Calculated properties

With DFT (PBE), we obtain for O_N (next to 6 Zr) in zirconium niobium nitride (Zr2NbN3) in P-3m1, #164 (site fraction 1/12) (remark: doubtful: it includes the strain energy of another functional's geometry) a substitution energy of -1.38 eV.